First-principles data

tetragonal La5N4 (I4/m, no. 87) by DFT (r2SCAN) -> contribution of {001} to the surface area of the equilibrium crystal shape (ECS) 21.6 %
tetragonal NbPd6Ag (P4/mmm, no. 123) by DFT (r2SCAN) -> total magnetic moment per atom 0.0 Bohr magnetons per atom
monoclinic Co2Al9 (P21/c, no. 14), (110) surface, no spin by DFT (r2SCAN) -> E_surf 1.5 J/m2
triclinic KSnO2 (P-1, no. 2) by a fit to the RPA's screening (on r2SCAN's bands) -> reciprocal screening length 1.30 Å⁻¹
Ba3La4O9 (R3) by G0W0 with the Bethe-Salpeter equation (from r2SCAN) -> calculated optical gap E_opt from G_0W_0 plus the Bethe-Salpeter equation 4.44 eV, lowest direct exciton energy (G0W0+BSE) 4.44 eV, calculated E_b of the optical-gap exciton 0.43 eV
tetragonal ReAl (P4/nmm, no. 129) by DFT (r2SCAN) -> density ρ 12.55 g/cc, decomposition energy (negative if stable) -25 meV per atom, atomization energy per atom 5.93 eV atom⁻¹, DOS at E_F 0.15 per eV per atom
DyAl3 (Pm-3m) by DFT (r2SCAN) -> density ρ 5.34 g/cc, decomposition energy (negative if stable) 19 meV per atom, DOS at E_F 0.27 per eV per atom; vs lab value: DyAl3 (phase not stated): density 5.267 g/cm³ (X-ray density)
tetragonal CaTh(AsO4)2 (I-4m2, no. 119) by hybrid DFT (HSE06) -> calculated direct gap E_g^dir 6.06 eV